| formula | space group | method | remark | result |
|---|---|---|---|---|
| Ti3AuN | Pm-3m | r2SCAN+D3(BJ)-ATM | - | N(E) within ~0.2 eV of EF 0.726 states/eV per atom; spin polarisation of the electronic states near the Fermi level 57.25 %; max. atomic spin moment ms 0.250 μ_B |
| Ti₆AgTe₂ | P-62m, hexagonal | DFT (r2SCAN) | doubtful: the average over energy may be far from the value at the Fermi level itself, and can even change the other way | N(E) within ~0.2 eV of EF 0.661 states/eV per atom |